Simulation summary

[WC] Cu₃Ni in Cmme: electronic density of states near the Fermi level (within about 0.2 eV) = 0.650 states/eV per atom, DOS spin polarization near E_F = -27.02 %, maximum site-projected spin moment = 0.253 Bohr magnetons
[LDA] AlMo₃W₂ in Pm, (100) plane strained biaxially by +2%, remaining dimensions unchanged: electronic density of states near the Fermi level (within about 0.2 eV) = 0.588 states/eV per atom
[revPBE] GeSiTi in F222: electronic density of states near the Fermi level (within about 0.2 eV) = 0.382 states/eV per atom
[PBEsol] IrMn in P4/mmm: electronic density of states near the Fermi level (within about 0.2 eV) = 0.970 states/eV per atom, average Fermi velocity = 4.908 10⁵ m/s, DOS spin polarization near E_F = 11.94 %